LaFeGa4 (space group Pmma) was studied in r2SCAN, where its DOS(E_F) equals 0.39 per eV per atom.
Within r²SCAN+rVV10, orthorhombic Ba2InN (space group Cmcm) is found to have a magnitude of C_Q(N) of 0.218 MHz and a highest zero-field quadrupole resonance frequency of the N nuclei of 0.210 MHz.
monoclinic MnO8Pa2Zn (space group C2) was studied in r²SCAN shifted to the HSE06 gap, where its energy at which direct absorption first reaches 1 per micrometre equals 3.22 eV, its calculated optical absorption onset relative to E_g equals 0.09 eV, its energy at which direct absorption first reaches 10 per micrometre equals 3.75 eV, its α_dir(589 nm) equals 0.00 per μm and its η_max of an ideal 0.5 μm thick solar cell (direct transitions only) equals 2.6 %.
Within r2SCAN, trigonal As2Cs3LaO8 (space group P-3m1) is found to have a 4s-projected electron count per As site in the occupied bands of 0.5, a DOS-weighted average of E − E_VBM over occupied As 4s states of -7.56 eV, a 4p-projected electron count per As site in the occupied bands of 1.2, a DOS-weighted average of E − E_VBM over occupied As 4p states of -3.90 eV, a 2p-projected electron count per O site in the occupied bands of 5.0 and a DOS-weighted average of E − E_VBM over occupied O 2p states of -1.64 eV.
Within r²SCAN+rVV10 shifted to the HSE06 gap, triclinic Br8CeHg2K (space group P-1) is found to have a refractive index at 589 nm for light polarized at 24° to b of 1.78, a RI at 589 nm (vibration direction 25° from a) of 1.82 and a refractive index at 589 nm at 8° to the c axis of 1.94.
triclinic AgO9P3Sr (space group P-1) was studied in r2SCAN, where its VB1–VB2 splitting equals 0.00 eV.
Within r2SCAN, orthorhombic AgGa4Pd (space group Fddd) (remark: metallic, and in good metals electrons carry most of the heat) is found to have a bulk-to-shear modulus ratio of 3.50, a longitudinal wave velocity of 3.54 km/s, a transverse elastic wave velocity v_t of 1.61 km/s, a Debye velocity of 1.82 km/s, a characteristic Debye temperature Θ of 207 K and a minimum lattice thermal conductivity κ_min of 0.55 W/m-K.
tetragonal Ir2RuZr (space group P4/mmm) was studied in r2SCAN, where its volume-normalized absorption cross section of a small nanosphere in water (400–700 nm) equals 12 μm²/μm³ and its volume-normalized absorption cross section of a small nanosphere in water (700–1350 nm) equals 3.7 μm²/μm³.
Within r²SCAN+U+rVV10 shifted to the HSE06 gap, rhombohedral Br8MnSn3 (space group R-3m) is found to have a real part of the refractive index at 589 nm with the electric field perpendicular to c of 2.40 and an index of refraction along c at a wavelength of 589 nm of 2.28.
Within r2SCAN, PdCu2Au (space group I4/mmm) is found to have an electric field gradient (EFG) V_zz at palladium nuclei of 2.59 ×10²¹ V/m², an EFG asymmetry parameter η at the Pd site of 0.00, a magnitude of C_Q(Pd) of 41.3 MHz, a highest zero-field quadrupole resonance frequency of the Pd nuclei of 12.4 MHz, an electric field gradient (EFG) V_zz at copper nuclei of -0.81 ×10²¹ V/m² and an EFG asymmetry parameter η at the Cu site of 0.00.
monoclinic MgNiY (space group C2/m) was studied in r2SCAN, where its R(450 nm) equals 54 %, its R(550 nm) equals 55 %, its R(633 nm) equals 61 % and its R(650 nm) equals 62 %.
orthorhombic Si5Ta4V2 (space group Ibam) was studied in r2SCAN, where its unscreened Drude plasma energy equals 2.86 eV, its lowest bare plasma energy over all polarisations equals 2.20 eV, its lowest-energy plasmon equals 21.08 eV, its total solar absorptance of an opaque surface equals 44 %, its fraction of daylight transmitted by a 10-nm-thick film equals 25 % and its width of the photon-energy range with hyperbolic dispersion equals 0.00 eV.